DFT results

According to r2SCAN, Ni2AgSi4 [R-3m] has a volume per atom of 14 A^3/atom.